Q: What does PET-OMat-S (machine-learned potential) give for TiSiC2 (space group No. 186) (+1.5% uniaxial strain along [0001])?
A: The mean atomic volume is 12.0 Å3/atom.